Simulation summary

CF3/a-SiO2 with 4.1 surface OH groups per nm², intact molecule, surface coverage 0.69 nm^-2 by r²SCAN+rVV10 (remark: one small patch, and a learned potential made the glass; the surface is metastable, as it has a lower form; at best metastable, as a reacted form is lower in r2SCAN+rVV10) => smallest interatomic distance between non-bonded adsorbate C and surface O atoms 3.04 Å, largest change in d(C–F) from the free to the adsorbed molecule 0.003 Å